First-principles data

rigid-ion Morse (force field) predicts that tetragonal Ba4Ge3O10 in #139 (-1.5% uniaxial strain along [110]) (remark: without LO-TO splitting) has a highest Γ-point phonon frequency of 723 cm^-1.